{"formula": "CsKI2", "sg": "P4/mmm", "xc": "G0W0 with spin-orbit coupling", "calculated energy gap [eV]": 5.84}